PBE+D3(BJ) predicts that CaZrO₂I₂ [#99] (remark: without LO-TO splitting) has a highest optical phonon frequency at Γ of 520 cm^-1.